formula & symmetry & case & functional & work function Φ [eV] \\
\hline
tetragonal Mn$_4$RuGa$_5$ & P4/m & (210) facet & r²SCAN & 4.25 \\
trigonal VFe$_3$Al$_2$ & P$\bar{3}$m1 & (0001) facet & r²SCAN & 4.13 \\
monoclinic Ti$_6$N$_5$ & C2/m & (131) facet & PBEsol & 3.01 \\
rhombohedral TiNb$_2$C$_2$ & R$\bar{3}$m & (01$\bar{1}$5) facet & PBEsol & 4.30 \\
C16 Zr$_2$Ni & - & (101) facet, no spin & r²SCAN & 3.52 \\
monoclinic Mg$_8$In & C2/m & (20$\bar{1}$) facet & r²SCAN & 3.71 \\
Zr2CO & C2/c & (001) surface & r²SCAN & 2.45 \\
Ta2GaSb3 & P-4m2 & (001) surface & r²SCAN & 4.93 \\
hexagonal Ba$_3$CaGa$_3$ & P6$_3$/mmc & (11$\bar{2}$0) facet & r²SCAN & 2.74 \\
rhombohedral Tm$_3$Rh$_4$Cd & R$\bar{3}$m & (01$\bar{1}$8) facet & r²SCAN & 3.84 \\
orthorhombic NbNiAs$_2$ & Pnma & (210) facet, no spin & r²SCAN & 4.61 \\
orthorhombic ErIrGe & Pnma & (101) facet & r²SCAN & 3.16 \\
orthorhombic Dy$_3$CuO & Cmcm & (132) facet & r²SCAN & 2.88 \\
tetragonal MoNi$_8$ & I4/mmm & (301) facet, no spin & PBEsol & 5.21 \\
orthorhombic SrPd$_2$Sn$_4$ & Cmcm & (111) facet & r2SCAN+rVV10 & 3.39 \\
rhombohedral Hf$_5$N$_4$ & R$\bar{3}$m & (10$\bar{1}$7) facet & r²SCAN & 2.74 \\
Y3Ge7 & Cmmm & (151) surface & r²SCAN & 3.84 \\
monoclinic Ti$_3$Ta$_2$C$_4$ & C2/m & (31$\bar{2}$) facet & r²SCAN & 4.01 \\
triclinic Ca$_4$RhIn & P$\bar{1}$ & (1$\bar{1}$0) facet & r²SCAN & 2.97 \\
Zr2CuGe4 & Cmcm & (170) surface & r2SCAN+rVV10 & 4.37 \\
rhombohedral InSnSe & R$\bar{3}$m & (0001) facet & r2SCAN+rVV10 & 4.82 \\
Sc2SbSe & Pmmn & (101) surface & r²SCAN & 4.22 \\
monoclinic Lu$_3$Se$_2$S$_2$ & C2/m & (201) facet & r2SCAN+rVV10 & 3.46 \\
Co3Te8 & R-3 & (10-10) surface & r2SCAN+rVV10 & 4.80 \\